HSE03 gives a (11-20)-oriented CuPt-ordered InAlP2 surface [No. 160] (8.0 Å thin film) an ionization potential of 5.9 eV.

HSE06 hybrid DFT predicts that the (11-20) surface of Al5P3As2 [R3m] (3.9 Å film) has an ionization potential of 6.4 eV.

rSCAN predicts that the (001) surface of MgHf2O5 [Cmcm] (10.4 Å film) has an ionization potential of 5.7 eV.

PBE0@PBE predicts that a (010)-oriented SiGe2N4 surface [No. 11] (6.0 Å thin film) has an ionization potential of 7.4 eV.

DFT (PBE) gives the (100) surface of In2GaP3 [Imm2] (6.1 Å film) an ionization potential of 5.3 eV.

DFT-LDA gives a (100) surface slab of NaHS (thickness: approx. 11 Å, indexing: ordered cell, substitution: Li for outermost Na) an ionization potential of 5.9 eV.

DFT (PBEsol) predicts that an atomically thin sheet of Bi5SbTe8Se (remark: doubtful) has an ionization potential of 5.3 eV.

DFT (PBEsol) predicts that a (100)-oriented GeSc2Se2Te2 surface [No. 44] (8.4 Å thin film) has an ionization potential of 4.6 eV.